Simulation summary

compound  symmetry  method  calculated band gap [eV]
Fe7Ni2 intermetallic  No. 164  HISS  0.0